First-principles data

Task: estimate the DFT (r2SCAN) result for an In atom (bonded to 5 O; to 6 O without the defect; 2.58 Å from the defect) at an O vacancy holding one H (charge -1; as H on metal; the missing O was bonded to 2 In, 1 Ga and 1 Zn; nearest metals Zn at 1.9 Å, Ga at 2.0 Å, In at 2.6 Å, In at 2.8 Å and Ga at 3.2 Å) in low-density a-InGaZnO<sub>4</sub> model with ρ = 5.53 g·cm⁻³ (remark: such values missed their lab check, which had only other elements; a learned potential made the glass; metals trap two of the electrons, and in HSE06 such forms are almost never as stable as charge +1).
Answer: ¹¹⁵In quadrupolar coupling constant C_Q 234 MHz and η (EFG) 0.13